First-principles data

r²SCAN gives ordered Cs0.5Li0.5CuBr2 in I222, No. 23 an enthalpy of formation of -1.21 eV per atom.

HSE gives ordered Rb0.5Li2.5H2At in C222, No. 21 an electron band mass of 0.78 mₑ.

r²SCAN gives SrPt3Ga2 in P6/mmm, No. 191 an enthalpy of formation of -0.95 eV per atom.

PET-OMat-S (machine-learned potential) gives YGe2NbO8 in I-4m2 a GH of 73.58 GPa, a VRH-averaged elastic modulus E of 193.2 GPa, an elastic tensor component C11 of 300.5 GPa, an elastic tensor component C12 of 60.24 GPa, an elastic tensor component C13 of 115.2 GPa and an elastic tensor component C33 of 401.9 GPa.

r²SCAN predicts that ordered Cs0.5KRb0.5AuP in Pm, No. 6 (+2% biaxial (001) strain at constant perpendicular cell length) has a lowest optical phonon frequency at Γ (imaginary shown as negative) of 32.77 1/cm.

r²SCAN gives eta-AuSn4 in Ccce, No. 68 (uniaxially strained by +1.6% along [100], zero transverse strain) (remark: doubtful) a strain energy of 2.149 meV/atom.

r²SCAN gives PdV2O6 in C2/m, No. 12 a volume per atom of 14.9 Å^3/atom.

rVV10 predicts that ZrWGeS6 in P3m1, No. 156 has a bulk elastic modulus of 44 GPa.

LC-ωPBE gives Au2ZnSiTe4 in I-4, No. 82 a calculated lowest direct bandgap of 5.288 eV.

GGA-PBEsol gives ordered Mg0.4Cd0.2Hg0.4Te in R3m, No. 160 an enthalpy of formation of -0.46 eV per atom.

AM05 gives ordered Sc0.5In0.25Ga0.25N in Pm, No. 6 (remark: doubtful: it includes the strain energy of another functional's geometry) an enthalpy of formation of -0.91 eV per atom.

GGA-PBEsol predicts that GdRhH6 in R-3m has a lowest optical phonon frequency at Γ (imaginary shown as negative) of 71.84 1/cm.

GGA-PBEsol gives RbTlSe in R3m, No. 160 a bulk elastic modulus of 16 GPa.

r2SCAN+rVV10 predicts that W2MoPt in Pmmm has an electronic DOS in a window of about ±0.2 eV centered on the Fermi energy of 0.742 states/eV per atom and a mean carrier speed at the Fermi energy of 4.477 10⁵ m/s.

SevenNet-l3i5 (machine-learned potential) predicts that NbNi6Si in P-6m2 has a GH of 48.29 GPa, a VRH-averaged elastic modulus E of 135.2 GPa, an elastic tensor component C11 of 312.2 GPa, an elastic tensor component C12 of 193.3 GPa, an elastic tensor component C13 of 171.7 GPa and an elastic tensor component C33 of 321.1 GPa.

LAK gives Sr2AgSb in R-3m, No. 166 an enthalpy of formation of -0.72 eV per atom.